Simulation summary

Au2CaGaIn (space group No. 129)
functional: DFT-r2SCAN
5d orbital population per Au atom (occupied states): 9.6
occupied Au 5d band center relative to the Fermi level: -5.05 eV
5s orbital population per In atom (occupied states): 1.5
occupied In 5s band center relative to the Fermi level: -5.80 eV
5p orbital population per In atom (occupied states): 2.6
occupied In 5p band center relative to the Fermi level: -2.90 eV

SSe5Sn5 (space group No. 12)
functional: DFT-HSE06
calculated energy gap including spin-orbit interaction: 0.00 eV

Ag3FO4S (space group No. 215)
functional: DFT-r2SCAN
Pugh's ratio B/G: 10.1
P-wave velocity V_P: 3.78 km s⁻¹
transverse wave speed c_T: 1.12 km s⁻¹
average speed of sound: 1.28 km s⁻¹
Debye temperature: 158 K
κ_min: 0.58 W m⁻¹ K⁻¹

C15H14N2OSe (space group No. 2)
functional: r2SCAN+rVV10
2p orbital population per C atom (occupied states): 2.7
occupied C 2p band centre relative to the VBM: -6.06 eV
1s orbital population per H atom (occupied states): 0.6
occupied H 1s band centre relative to the VBM: -6.71 eV
2p orbital population per O atom (occupied states): 4.1
occupied O 2p band centre relative to the VBM: -5.73 eV

BaCu2EuP2 (space group No. 164)
functional: DFT-r2SCAN
m(Eu): 6.76 μB
m(P): -0.04 μB

Pd2Se3Ta (space group No. 11)
functional: r2SCAN+rVV10
spectral reflectance R(λ) at 450 nm: 39 %
spectral reflectance R(λ) at 550 nm: 37 %
spectral reflectance R(λ) at 633 nm: 37 %
spectral reflectance R(λ) at 650 nm: 37 %

AgLiTe4Tl2 (space group No. 82)
functional: r2SCAN shifted to the HSE06 gap + spin-orbit coupling
ordinary-ray index of refraction at a wavelength of 589 nm: 3.08
n_c(589 nm): 3.07

Ca3TeO4Br2 (space group Amm2)
functional: DFT-r2SCAN
average Bader volume of Ca: 13.2 Å3
average Bader volume of Te: 18.6 Å3
average Bader volume of Br: 37.7 Å3
average Bader volume of O: 14.4 Å3

CoLa2O6Pt (space group No. 14)
functional: r2SCAN+U
5d orbital population per La atom (occupied states): 1.1
occupied La 5d band centre relative to the VBM: -3.56 eV
4f orbital population per La atom (occupied states): 0.2
occupied La 4f band centre relative to the VBM: -2.49 eV
3d orbital population per Co atom (occupied states): 7.1
occupied Co 3d band centre relative to the VBM: -2.95 eV

GaNaPo2 (space group No. 140)
functional: r2SCAN+rVV10
N(E_F) including spin-orbit coupling: 0.06 per eV per atom

Ba2CaSr3Te6 (space group No. 12)
functional: r2SCAN+rVV10
shear modulus μ: 21.6 GPa
E-modulus: 54.0 GPa
ν: 0.25
mass per unit volume: 4.85 g/cm3
bulk modulus: 35.6 GPa
universal anisotropy index A^U: 1.1

HMn2O5V (space group No. 62)
functional: r2SCAN+U shifted to the HSE06 gap
long-wavelength refractive index: 2.08
high-frequency dielectric constant ε_∞: 4.33
real refractive index (589 nm): 2.19
birefringence Δn at long wavelengths: 0.050
birefringence value (Δn) at λ = 589 nm: 0.056
ν_d: 10